Calculated properties

bare NiAl(110) slab, MoOCl4 adsorbed, surface cell area 0.92 nm² by optB88-vdW//r2SCAN+rVV10 (remark: not checked against measurements) -> energy change on adsorption of the intact molecule (negative if bound) -2.94 eV